Computed values

PET-OMAD-S+D3(BJ) (machine-learned potential) predicts that CdI2-type HfSe$_{2}$ has a softest optical mode frequency at q = 0 (negative if unstable) of 107.1 cm-1.
HSE06 predicts that trigonal LiBiCl$_{6}$ (P312, #149) has a softest optical mode frequency at q = 0 (negative if unstable) of -59.42 cm-1.
MACE-MPA-0 (machine-learned potential) predicts that cubic Cd$_{2}$Y (Fd$\bar{3}$m, #227) has a softest optical mode frequency at q = 0 (negative if unstable) of 37.67 cm-1.
PBEsol predicts that K2LiYI6 (R3) has a softest optical mode frequency at q = 0 (negative if unstable) of 23.47 cm-1, an ε$_{∞}$ (isotropic average) of 3.895, a zero-frequency electronic refractive index (directional average) of 1.974 and a n$_{e}$ − n$_{o}$ of 0.015.